DFT results

ScCu2Si2 [I4/mmm, no. 139], pair: Cu Si by PET-MAD, in a cluster expansion on structures that the potential relaxed and DFT didn't (remark: or higher) → complete disordering temperature (MLIP-based cluster expansion) 4000 K
YNi3Be2 [P6/mmm, no. 191], pair: Be Ni by PET-OMATPES, in a cluster expansion on structures that the potential relaxed and DFT didn't (remark: or higher) → complete disordering temperature (MLIP-based cluster expansion) 4000 K